Computed values

Compound	Space group	System	Method	Result
ZrTa3Ir4Si4	Pm	neutral missing Ta atom (next to 6 Ir, 5 Si, 2 Ta and 2 Zr), 24-atom cell	DFT (PBEsol)	DOS within ~0.4 eV of E_F 0.514 states/eV per atom
Ta5Mo2(0001) surface	R-3m	19.5 Å film	hybrid DFT (HSE06)	DOS within ~0.2 eV of E_F 0.870 states/eV per atom
scheelite scandium vanadate(001) surface	-	7.9 Å film	DFT (r2SCAN)	electron affinity 5.38 eV
Ni6ZnGe	P4/mmm	-	DFT (r2SCAN)	net magnetization 0.23 μ_B/atom
FeIn2S4 (iron indium sulfide)	I-42m	(101) face, 14.8 Å film	DFT (r2SCAN)	net magnetization 0.57 μ_B/atom
Al2GaP2As(010) surface	Imm2	3.9 Å film	DFT (PBEsol)	γ_surf 0.72 J/m2
Ca2Au3Sn2	C2/m	-	WC	DOS within ~0.4 eV of E_F 0.318 states/eV per atom
Y8P3Se4S	R-3m	Sc dopant on an Y site (next to 2 P, 1 S and 3 Se), 1 in 16	BEEF-vdW	DOS within ~0.4 eV of E_F 0.365 states/eV per atom
NbGe2 (niobium digermanide)	P3_212	Au dopant on a Ge site, 1 in 18	HSE12	DOS within ~0.4 eV of E_F 0.235 states/eV per atom
ScIn2N3(10-10) surface	P-3m1	11.3 Å film	DFT (PBEsol)	work function φ 5.12 eV
BaCuAuP4	Fdd2	-	DFT (PBEsol)	ΔE_mix vs. Fddd BaAu2P4 and Fddd BaCu2P4 -1.437 meV atom⁻¹
Ir3Si2	P-3m1	(11-20) surface, 4.0 Å film	r2SCAN+SOC	γ_surf 2.46 J/m2